Simulation summary

## amorphous phase of In-Ga-Zn-O with 1:2:1 cation stoichiometry, Zn atom (bonded to 4 O; 3.99 Å from the defect) at an O vacancy holding one H (charge +1; as H on metal; the missing O was bonded to 3 Ga; nearest metals Ga at 1.7 Å, Ga at 2.7 Å, Zn at 3.2 Å, Ga at 3.3 Å and Zn at 3.5 Å)
r2SCAN results
remark: such values missed their lab check; a learned potential made the glass
electric quadrupole interaction constant C_Q(⁶⁷Zn): 37.9 MHz
asymmetry parameter of the nuclear quadrupole interaction: 0.29

## the aqueous cleavage of the Si-O bond of Si(CH3)3-OSiH3 (a cluster model of a low-k organosilicate) by H3PO4 with H3O⁺, 3 further explicit waters, etchant at 1 mol/L, its parts already together, direct path with no adduct
LC-ωPBE-D3(BJ)/SMD//B3LYP-D4 results
remark: this method missed its lab check; the change with temperature is unreliable
log10 of the Eyring rate constant per bond (s⁻¹) at 80 °C and 1 M preassociated etchant: -1.2
log10 of the Eyring rate constant per bond (s⁻¹) at 160 °C and 1 M preassociated etchant: -0.3

## single Cr atom on freestanding monolayer h-BN with a single B vacancy whose 3 rim atoms are exchanged for O, at the relaxed adatom position
r²SCAN+rVV10 results
net atomic charge of Cr from Bader analysis: 0.14 e
Hirshfeld magnetic moment of Cr: 5.51 μ_B
total magnetisation: 6 μ_B
shortest Cr-O distance: 2.44 Å

## CTa2 (P-3m1), H hopping between interstitial positions
PBEsol on rescaled r²SCAN geometries results
remark: not checked against measurements
diffusion barrier in the (001) plane without zero-point correction: 0.43 eV
Em in the (001) plane (incl. r2SCAN ZPE): 0.48 eV

## bare Ru(0001) versus methylated amorphous SiO2 (a model of SiOCH), with 2.8 Si-CH3 and 1.4 OH per nm², initial uptake of tricarbonyl(trimethylenemethane)ruthenium after the inhibitor benzotriazole (100 Pa; a full layer wherever it stays), precursor at 10 Pa
transition-state theory on r²SCAN+rVV10 (no better than guessing on published processes) results
remark: this method missed its lab check on sticking probabilities; first steps on ideal surfaces, not a film's selectivity; one patch of a glass that a learned potential made; the limits are for a further step that takes 1 s or no time; the slab may have a lower form; this approach missed its lab check on selectivity; uptake on Ru(0001) is rough; uptake on SiOCH may be too low
lower estimate of log10 of the relative uptake rate, Ru(0001) vs. SiOCH, at T = 250 °C: 9.7
lower estimate of log10 of the relative uptake rate, Ru(0001) vs. SiOCH, at T = 350 °C: 8.9
upper limit of the log10 uptake-rate ratio Ru(0001)/SiOCH at 250 °C: 11.1
upper limit of the log10 uptake-rate ratio Ru(0001)/SiOCH at 350 °C: 12.2

## Si(001)-(2×1) with H on the surrounding sites and one Sn atom in the nearest non-bonded equivalent top-layer site, reaction Cl* + H* → HCl(g) (recombinative desorption) at the two atoms of one dimer (Si-Cl and Si-H), slab model with a 2.36 nm² lateral cell
r²SCAN+rVV10 results
remark: not checked against measurements
E_rxn to fully separated products: 3.07 eV

## reaction Co(Me-amd)* → Co(CH3NC(CH3)NCH2)* + H* on Co/Si-terminated CoSi2(110), Me-amd: N,N'-dimethylacetamidinate
r²SCAN+rVV10//rev-vdW-DF2 results
remark: this method puts whole depositions too far uphill
ΔrE for separately adsorbed species: -0.08 eV

## one Pd atom on free-standing monolayer 1T-TiS2 with one S vacancy in the upper face
RPBE on r²SCAN+rVV10 geometries results
remark: the same calculation in r2SCAN+rVV10 missed its lab check
E_bind at the most favourable binding site, free-atom reference, positive when bound: 2.24 eV
transition-state energy relative to the isolated atom, for passage through the sheet: -1.03 eV
energy change from an adatom on the pristine sheet to the most stable site: 0.27 eV
energy at the through-sheet saddle point with respect to an adatom on the defect-free sheet: 1.49 eV

## pristine TiN(100), reaction [C4H7O]* + Ru(tmm)(CO)3 → [C4H7O]Ru(tmm)(CO)2* + CO (Ru(tmm)(CO)3 = tricarbonyl(trimethylenemethane)ruthenium) at a full inhibitor layer of butanal (bound by butanal → C4H7O* + ½ H2; 5.6 per nm²), surface cell area 1.78 nm², p = 10 Pa
transition-state theory on r²SCAN+rVV10 results
remark: not checked against measurements; an unconfirmed saddle; its electronic state is in doubt; the separated products may be too high; with estimated vibrations
log10 of the net turnover frequency in s⁻¹ at 150 °C, neglecting competing reactions: -31.2
log10 of the net turnover frequency in s⁻¹ at 250 °C, neglecting competing reactions: -25.7
log10 of the net turnover frequency in s⁻¹ at 350 °C, neglecting competing reactions: -21.9

## thermal ALD of Mo on Mo(110) from Mo(acac)3, then Zn(C2H5)2, doses: 10 Pa for 2 s then 100 Pa for 10 s, with 5 s purges, acac: acetylacetonate
a mean-field microkinetic model on RPBE//rev-vdW-DF2 (worse than guessing on published processes) results
remark: this model missed its lab check; the precursor already loosens a ligand as it lands; the model has no sink for the precursor's carbon, so any that stays limits growth; no growth of Mo, with solid C favoured; that may be false, as this functional puts deposition too far uphill
net number of Mo atoms deposited per unit area per cycle at 100 °C: 0.00 atoms/nm²
net number of Mo atoms deposited per unit area per cycle at 200 °C: 0.00 atoms/nm²
net number of Mo atoms deposited per unit area per cycle at 300 °C: 0.00 atoms/nm²
net number of Mo atoms deposited per unit area per cycle at 400 °C: 0.00 atoms/nm²

## amorphous Al2O3 with 7.2 OH per nm², HfCl4 adsorbed on a full inhibitor layer of ethanol (bound by EtOH + OH* → C2H5O* + H2O; 5.4 per nm²), less one molecule per cell,, 1.11 nm² cell
transition-state theory on optB88-vdW//r²SCAN+rVV10 results
remark: not checked against measurements; one patch of a glass that a learned potential made; the slab has a lower form; with estimated vibrations
Arrhenius activation energy of molecular desorption at 250 °C: 1.53 eV
log10 of the molecular desorption rate constant in s⁻¹ at 150 °C: -0.6
log10 of the molecular desorption rate constant in s⁻¹ at 250 °C: 2.9
log10 of the molecular desorption rate constant in s⁻¹ at 350 °C: 5.3

## gas-phase reaction Ni(allyl)Cp + AlH(CH3)2 → NiHCp + Al(CH2CHCH2)(CH3)2
PBE0-D3(BJ)//ωB97X-D3(BJ) results
remark: not checked against measurements; spin-contaminated
enthalpy of the singlet transition state for step 1 of 2 relative to the separated reactants at 298 K: -2.9 kJ/mol